First-principles data

vdW-DF run on Ga2In6Sb5PAs2 (space group #8) (remark: doubtful: it includes the strain energy of another functional's geometry) finished: mixing energy relative to GaIn3P3As and GaIn3Sb3As in the Pm structure = 15.66 meV atom⁻¹